Computed values

* Ru(0001), with a quarter layer of O in hcp hollows (2×2), O atom (bonded to 3 Ru of the surface) of reacted N2O (split into N2 (on Ru) and O (on Ru)), coverage 0.99 per nm²: r2SCAN+rVV10 (remark: other products may be lower) closest O–Ru contact distance to the surface 1.96 Å, d_max(O–Ru_surf) 2.01 Å, height relative to the topmost heavy atom of the surface before adsorption 0.1 Å